{"compound": "hexagonal Pt₂Ge(101̄0) deposited on orthorhombic platinum dioxide (100)", "method": "r2SCAN+rVV10", "shortest distance across [Å]": 1.80, "interface dipole [eV]": -1.80}
{"compound": "rhombohedral lanthanum aluminate (011̄2) deposited on monoclinic bismuth vanadate (010)", "method": "r2SCAN+rVV10", "shortest distance across [Å]": 2.09}